First-principles data

Calculations on the etch reaction SnF4(s) + NMe3(g) → SnF4(NMe3)(g) of SnF4(s) (I4/mmm) with HSE06-D3(BJ)//r²SCAN+rVV10 (remark: only r2SCAN+rVV10 has a lab check's verdict) yield an overall reaction energy per removed atom of 0.29 eV.
With HSE06 ΔSCF on r²SCAN+rVV10 geometries, we obtain for a surface Ti atom (bonded to 6 O; 1.5 Å below the adsorbate-free surface's top heavy atom) beside the adsorbed product of the step O-Ti(OMe)3* + H2O → O-Ti(OH)(OMe)2* + MeOH (earlier: Ti(OMe)4 monomer binds at O-H and loses OMe as MeOH) on hydroxylated anatase TiO2(001) at a terminal OH coverage of 4.7 nm⁻² (surface concentration Γ = 0.78 nm⁻²) (remark: its lab check passed, but had no case like this; the real surface's full reconstruction is left out; its calibration, in a metal, may not carry over; the product may have lower forms; less sure for a transition metal in a compound) a Ti 2p3/2 BE (vs. E_vac of the adsorbate-free surface, one-point calibration to experiment) of 463.83 eV.
Calculations on Ca diffusion by exchange with a vacancy in RuTi (Pm-3m, cubic) (Ca substituting for Ru together with an Ru vacancy as the initial state, whose lowest-energy solute-vacancy complex places Ca on an Ti site) with optB86b-vdW on r²SCAN geometries (remark: not checked against measurements; a structure wasn't relaxed in its final electronic state; an upper bound; activation energies built on it missed their lab check) yield a 3D migration barrier of 4.04 eV and an E_saddle,max (solute hops) − E_min (solute–vacancy pair) of 1.27 eV.
With PBEsol on HSE06 geometries, we obtain for Ag on Si's site in 4H-SiC (P63mc) (4H polytype, charge -2, spin 1/2, on the hexagonal site of Si, about C1 symmetry) a total spin-up minus spin-down population of the Ag atoms of 0.19 electrons, a total spin-up minus spin-down population of the C atoms of 0.71 electrons and a total spin-up minus spin-down population of the Si atoms of 0.10 electrons.